## ScPdNiGa [F-43m], titanium substitutional on scandium, 1 in 8
r²SCAN+SOC results
substitution energy: 0.37 eV

## RbK4CuO2Se [P4/mmm], cesium substitutional on rubidium, 1 in 4
PBEsol results
substitution energy: 0.06 eV

## Sc7AlN8 [Pmmm], C substituting for N (site 1 of 4), 1 in 16
HSE06 results
substitution energy: 4.41 eV

## ZrS [P4/nmm], scandium substitutional on zirconium, 1 in 16
HSE06 results
substitution energy: -0.70 eV